Computed values

compound & system & theory & ballistic conductance per area (across the (001) plane) [×10¹⁵ S/m²] & ballistic conductance per area (across the (100) plane) [×10¹⁵ S/m²] & ballistic conductance per area (across the (110) plane) [×10¹⁵ S/m²] & ballistic conductance per area (across the (101) plane) [×10¹⁵ S/m²] & ballistic conductance per area (across the (111) plane) [×10¹⁵ S/m²] \\
\hline
tetragonal LaC2 & after r2SCAN structural relaxation & r²SCAN + SOC & 0.696 & 0.551 & 0.515 & 0.593 & 0.548 \\